Calculated properties

SrGeF (space group No. 166) / SevenNet-0+D3(BJ) (machine-learned potential) / G_H 17.49 GPa / VRH Young's modulus 46.18 GPa / ν (Hill average) 0.321 / polycrystalline longitudinal elastic wave velocity v_l 3.777 km s⁻¹ / S-wave velocity of the polycrystalline material 1.941 km s⁻¹ / Debye temperature Θ_D from the average sound velocity 233.2 K
ordered Ta0.8Nb0.2W (space group No. 123) / PET-OMAD-S (machine-learned potential) / G_H 59.76 GPa / VRH Young's modulus 164.9 GPa / second-order elastic constant C11 307.6 GPa / second-order elastic constant C12 190.0 GPa / second-order elastic constant C13 189.9 GPa / second-order elastic constant C33 309.2 GPa
Ti3WAu2 (space group No. 123) / MACE-MPA-0 (machine-learned potential) / G_H 53.05 GPa / VRH Young's modulus 141.9 GPa / second-order elastic constant C11 207.3 GPa / second-order elastic constant C12 119.2 GPa / second-order elastic constant C13 124.1 GPa / second-order elastic constant C33 165.8 GPa
Ti4ZnSiC2 (space group P-6m2) / PET-OMat-S (machine-learned potential) / G_H 86.15 GPa / VRH Young's modulus 213.3 GPa / second-order elastic constant C11 271.6 GPa / second-order elastic constant C12 86.05 GPa / second-order elastic constant C13 63.22 GPa / second-order elastic constant C33 254.5 GPa